First-principles data

With HSE06 on r2SCAN geometries, we obtain for an O atom (bonded to 3 In and 1 Ga; 2.69 Å from the defect) at interstitial H (charge -1; as H on metal; nearest metals Ga at 1.7 Å, Zn at 1.8 Å, Zn at 2.6 Å, In at 3.0 Å and Ga at 3.1 Å) in InGaZnO4 quenched into the amorphous state at 270 K ps⁻¹ (remark: such values missed their lab check; a learned potential made the glass; usually not the lowest form at this charge) a ¹⁷O quadrupole coupling constant (C_Q) of 2.95 MHz.